sodium barium vanadium oxide NaBaV3O9 (P-6c2, hexagonal)
functional: r2SCAN
mean atomic volume: 16.9 A^3/atom

lithium thallium cadmium telluride LiTlCd2Te4 (Pmn2_1, orthorhombic)
functional: r2SCAN+rVV10
net spin moment: 0.00 μB per atom